Calculated properties

decomposition of adsorbed Ru(hfac)(CO)2 to adsorbed Ru(CO)2 and adsorbed hexafluoroacetylacetonate on Ru(0001), hfac: hexafluoroacetylacetonate
functional: RPBE//rev-vdW-DF2
remark: the saddle has no imaginary mode on a rigid slab; the barrier may be too low, as DFT didn't follow the whole path
activation barrier relative to the adsorbed reactant: 0.54 eV

reaction Mo((CH3)3CN)2(N(CH3)2)2* → Mo((CH3)3CN)2(N(CH3)2)* + N(CH3)2* on Mo(321)
functional: optB88-vdW//rev-vdW-DF2
remark: the same calculation in rev-vdW-DF2 missed its lab check
activation barrier relative to the adsorbed reactant: 0.30 eV
transition-state level on the energy profile, with the gas-phase reactant as zero: -4.38 eV

dissociation of adsorbed C2H4 into CH2CH* and H* on Si-terminated C54 TiSi2(111)
functional: RPBE//rev-vdW-DF2
activation barrier relative to the adsorbed reactant: 0.80 eV
transition-state level on the energy profile, with the gas-phase reactant as zero: 0.67 eV

CH3C(O)O(ads) → CH2C(O)O(ads) + H(ads) on the Rh(211) surface
functional: optB88-vdW//rev-vdW-DF2
remark: the same calculation in rev-vdW-DF2 missed its lab check
activation barrier relative to the adsorbed reactant: 1.16 eV

CF2O(ads) → CFO(ads) + F(ads) on the Ir(111) surface
functional: RPBE//rev-vdW-DF2
remark: the reactant is unbound in this method, so this means little
activation barrier relative to the adsorbed reactant: 0.04 eV